Calculated properties

Compound & Symmetry & Case & Functional & Remark & Result \\
\hline
cubic Ir₆Mg₂B & No. 225 & - & a calculation of the electrons' pair interaction (RPA screening on LDA's bands, with Morel-Anderson retardation) & - & renormalised Coulomb pseudopotential (phonon energy 25 meV) 0.12 \\
PtTeCl2 & P-1 & - & r²SCAN+rVV10 & - & B0 28 GPa \\
triclinic GaAuZnS₃ & No. 1 & - & r²SCAN+rVV10 & - & theoretical density 5.78 g/cm3; ΔE vs. competing phases 97 meV/atom; cohesive energy per atom 3.56 eV/atom \\
monoclinic MgCa₂Li₄Si₂N₆ & No. 12 & temperature: 300, mass of: Ca, mass: 87.6 & Boltzmann equation in r²SCAN, with Ca's mass set to 87.6 & - & r2SCAN Boltzmann-transport lattice thermal conductivity κ_lat at 300 K, averaged over x, y and z, with the mass of one element artificially changed 6.10 W/m-K; largest principal value of the r2SCAN BTE lattice thermal conductivity tensor at 300 K with the mass of one element artificially altered 7.89 W/m-K; lowest directional κL at 300 K (r2SCAN, phonon BTE, mass of one element altered) 4.81 W/m-K; κ_lat anisotropy ratio (max/min) at 300 K from the r2SCAN phonon BTE with mass substitution on a single element 1.64; mean phonon thermal conductivity of the isotopically pure crystal at 300 K from the Boltzmann transport equation in r2SCAN, with the mass of one element altered 6.22 W/m-K; average frequency-normalised phonon broadening at 300 K from Boltzmann transport in r2SCAN with a modified mass for one element 2.30 % \\
YCu3Cr4O12 & Im-3 & - & Boltzmann equation in r²SCAN+U & - & off-diagonal share of the phonon thermal conductivity at 300 K in an r2SCAN+U BTE calculation 8.83 %; average phonon linewidth-to-frequency ratio at 300 K from the Boltzmann transport equation with r2SCAN+U 1.49 % \\
orthorhombic Cu₄O₉P₂ & No. 62 & - & r²SCAN+U & - & ΔEf -1.64 eV/atom \\
rhombohedral HfCdO₃ & No. 148 & - & DFT-HSE06 & - & calculated band gap 4.59 eV \\
Ba2Fe3F10 & P21/c & - & r²SCAN+U & - & volume 14.2 Å³ per atom \\
DyMnFe & Imma & (103) surface & DFT-r2SCAN & - & specific surface energy 1.51 J/m2 \\
zircon-type VLuO₄ & No. 141 & - & a photodiode's simulation (drift-diffusion, with HSE06's gap and AMSET on r²SCAN's bands) & - & photodetector bandwidth 1.17 GHz; product of 3 dB bandwidth and QE 1.17 GHz; photocurrent density at saturation 109.0 A/cm²; photodiode quantum efficiency (QE) at 193 nm 100 % \\
Ti2TaSn & Cmcm & (130) surface & DFT-r2SCAN & - & vacuum work function 4.01 eV \\
perovskite InBiO₃ & No. 33 & - & r²SCAN, harmonic & - & r2SCAN rms vibrational amplitude of In per Cartesian direction at 298 K 0.0717 Å \\
tetragonal Au₃Sc₂Ca & No. 123 & - & DFT-r2SCAN & - & shear modulus μ 33 GPa; E 87 GPa \\
tetragonal Sc₅SiS₄ & No. 87 & - & DFT-r2SCAN & - & phonon-limited resistivity at 300 K along the most conductive direction (r2SCAN, with any spin-orbit correction) 19.60 micro-ohm cm \\
tetragonal NiTi₄Sb₂ & No. 140 & - & DFT-r2SCAN & - & theoretical density 6.33 g/cm3; ΔE vs. competing phases 41 meV/atom; cohesive energy per atom 4.59 eV/atom; DOS at the Fermi level 0.51 per eV per atom \\
rhombohedral MoTi₄C₅ & No. 166 & - & DFT-r2SCAN & - & shear modulus μ 207 GPa; E 499 GPa \\
tetragonal RuNi₈ & No. 139 & - & DFT (LDA) & - & theoretical density 10.11 g/cm3; ΔE vs. competing phases 53 meV/atom; DOS at the Fermi level 1.65 per eV per atom \\
monoclinic Mg₃Se₂S & No. 9 & - & r²SCAN+rVV10 & - & theoretical density 2.93 g/cm3; ΔE vs. competing phases 39 meV/atom; cohesive energy per atom 3.83 eV/atom \\
tetragonal Sc₅SbTe₄ & No. 87 & - & r²SCAN+rVV10 & - & net magnetic moment μ 0.00 μB/atom \\
Nb2PdAl3 & P63/mmc & - & phonons alone in r²SCAN, at 300 K & - & r2SCAN electron mean free path at 300 K 17.5 nm \\
CuInSnSe4 & I-4 & - & HSE06 with spin-orbit coupling where it matters, over all directions & - & electron effective mass 0.16 mₑ \\
cubic Al₈SbAs₇ & No. 216 & temperature: 600, carriers: electrons, doping: 19 & DFT-r2SCAN & - & thermoelectric power factor (PF) anisotropy ratio, best/worst axis, with electron doping optimised for the best axis (AMSET, T = 600 K) 1.0; maximum n-type thermoelectric figure of merit at 600 K for an assumed κL 0.43; deformation potential Ξ of the conduction band 2.0 eV; AMSET input high-frequency relative permittivity 8.5; static dielectric constant used in AMSET 10.5; effective polar-optical-phonon (POP) energy 48 meV \\
cubic antiperovskite Ca₃SbN & - & - & Boltzmann equation in r²SCAN+rVV10 & - & wave-like tunneling fraction of the lattice thermal conductivity at 300 K from the Boltzmann transport equation with r2SCAN 4.43 %; lattice thermal conductivity anisotropy ratio κ_max/κ_min at 300 K (BTE, r2SCAN) 1.00; lowest directional κL at 300 K (r2SCAN, phonon BTE) 7.04 W/m-K; average frequency-normalised phonon linewidth at 300 K (Boltzmann transport, r2SCAN) 1.49 %; average lattice thermal conductivity at 300 K from the Boltzmann transport equation with r2SCAN 7.04 W/m-K \\
trigonal PtNa₂C₂ & No. 164 & - & AMSET without the carriers' screening of phonons (r²SCAN's bands fitted to HSE06's, with spin-orbit coupling) & - & relative contribution of polar optical phonons to hole scattering in the pure crystal at 900 K 90 %; ratio of the maximum p-type power factor along the best axis to the worst-axis power factor at the same carrier concentration (AMSET, 900 K) 369.1; maximum p-type power factor along the best axis at 900 K from AMSET 126.1 μW/(cm K²); p-type conductivity at p = 10¹⁹ cm⁻³ and 900 K (AMSET) 23 S/cm; hole mobility at p = 10¹⁹ cm⁻³ and 900 K (AMSET) 10 cm2/V·s \\
tetragonal InRbTe₂ & No. 140 & - & derived from AMSET without the carriers' screening of phonons (r²SCAN's bands fitted to HSE06's, with spin-orbit coupling), and from the phonons' Boltzmann equation (r²SCAN+rVV10) & - & maximum n-type thermoelectric figure of merit at 600 K (κL scaled from 300 K) 0.43 \\
orthorhombic Zn₃Sr₂O₅ & No. 38 & - & DFT-HSE06 & - & calculated band gap 3.49 eV \\
rhombohedral GaScZn₃O₆ & No. 160 & - & Boltzmann equation in r²SCAN & - & wave-like tunneling fraction of the lattice thermal conductivity at 300 K from the Boltzmann transport equation with r2SCAN 1.00 %; lattice thermal conductivity anisotropy ratio κ_max/κ_min at 300 K (BTE, r2SCAN) 2.20; lowest directional κL at 300 K (r2SCAN, phonon BTE) 10.82 W/m-K; mean relative phonon linewidth at 300 K (r2SCAN) 1.4 %; average lattice thermal conductivity at 300 K from the Boltzmann transport equation with r2SCAN 19.48 W/m-K \\
monoclinic Nb₈Fe₃MnO₂₄ & No. 3 & - & HSE06, on the structure from r²SCAN+U, of the electrons alone, at long wavelengths & - & birefringence 0.112; RI 2.222 \\
cubic GaCsO₂ & No. 227 & (111) slab & DFT-r2SCAN & perhaps lowered by a distortion & specific surface energy 0.81 J/m2 \\
trigonal CaAs₂O₆ & No. 162 & - & PBE0 & - & net magnetic moment μ 0.00 μB/atom \\
orthorhombic LaBa₂O₃ & No. 71 & - & DFT-r2SCAN & - & calculated band gap 0.00 eV \\
orthorhombic CdBaK₂P₂ & No. 26 & - & DFT-r2SCAN & - & shear modulus μ 16 GPa; E 42 GPa \\